Computed values

PdPt2Al6 in P-3m1, no. 164; DFT (PBEsol); enthalpy of formation: -0.8 eV per atom